crystal & space group & method & remark & bulk modulus B [GPa] \\
\hline
Y3ScAl4 & Im-3m & PBEsol & - & 71 \\
Ag3 As2 K3 & No. 166 & HSE06 & - & 24 \\
CoNi2Al4 & R-3m & MACE-MPA-0 (machine-learned potential) & - & 148 \\
Al5 Co4 Cu1 & No. 123 & PBEsol & - & 178 \\
InGeI3 & Cmcm & MACE-MPA-0 (machine-learned potential) & - & 19 \\
Au1 Ba1 Bi1 Pt1 Sb1 & No. 11 & PBEsol & - & 79 \\
Al2 Ga1 In1 O6 & No. 15 & MACE-MPA-0+D3(BJ) (machine-learned potential) & - & 112 \\
SrCaZnN2 & I4mm & HSE06 & - & 77 \\
Cd1 Hg3 S10 Zn6 & No. 6 & Stillinger-Weber (force field) & - & 86 \\
Ge2 Pd1 Ti2 & No. 127 & r2SCAN & - & 150 \\
Ag2 Au3 In2 & No. 2 & PBEsol & doubtful: it relaxed to a cell whose proportions differ from the given one's by over 8% & 116 \\
Bi1 K2 S2 Sb1 Se2 & No. 8 & PET-MAD-S 1.6 (machine-learned potential) & - & 22 \\
Al3 Ga1 Ge2 W3 & No. 5 & PET-OMat-S (machine-learned potential) & - & 164 \\
Hf2 Se4 Ta1 Te2 & No. 12 & rVV10 & - & 31 \\
Mg1 S1 Sc3 & No. 221 & LDA & - & 78 \\
AgBi2S3F & P21/m & PBEsol & - & 52 \\